Computed values

BiSc7P5 in #63 / r²SCAN / number of electrons in occupied 3p states per P atom: 4.1 / DOS-weighted average of E − EF over occupied P 3p states: -3.16 eV
UPb2CaS6 in #14 / r2SCAN+rVV10 / number of electrons in occupied 6s states per Pb atom: 1.9 / barycentre of the filled part of the Pb 6s band referenced to the valence band edge Ev: -6.46 eV / number of electrons in occupied 6p states per Pb atom: 1.4 / number of electrons in occupied 6d states per U atom: 2.9 / number of electrons in occupied 5f states per U atom: 2.8 / barycentre of the filled part of the U 5f band referenced to the valence band edge Ev: -1.26 eV
TlAg2AuBr6 in P1 / r2SCAN+rVV10 / number of electrons in occupied 6s states per Tl atom: 2.0 / barycentre of the filled part of the Tl 6s band referenced to the valence band edge Ev: -4.06 eV / number of electrons in occupied 6p states per Tl atom: 0.8 / number of electrons in occupied 4d states per Ag atom: 9.9 / barycentre of the filled part of the Ag 4d band referenced to the valence band edge Ev: -2.55 eV / number of electrons in occupied 5d states per Au atom: 9.2
Zr6SbN in R-3 / r²SCAN / number of electrons in occupied 4d states per Zr atom: 3.0 / DOS-weighted average of E − EF over occupied Zr 4d states: -1.80 eV / number of electrons in occupied 5s states per Sb atom: 1.5 / DOS-weighted average of E − EF over occupied Sb 5s states: -10.47 eV / number of electrons in occupied 5p states per Sb atom: 3.6 / DOS-weighted average of E − EF over occupied Sb 5p states: -3.89 eV